TPSS run on HfZrO₄ (C2/m), ordering with C2/m symmetry, 75% of pairs unlike (remark: doubtful: it includes the strain energy of another functional's geometry) finished: energy per atom referenced to the C2/m-ordered phase with 25% unlike pairs = -1.191 meV per atom
MACE-MPA-0 (machine-learned potential) run on HfTiO₄ (C2/m), ordering with C2/m symmetry, 75% of pairs unlike finished: energy per atom referenced to the C2/m-ordered phase with 25% unlike pairs = -7.872 meV per atom